Compound  Symmetry  Case  Theory  ε_s
Ba3SrSi2S8  C2  -  r2SCAN meta-GGA  10
Na3Sr3AsSb2  P-62m  pressure: 1.5 GPa  r2SCAN meta-GGA  14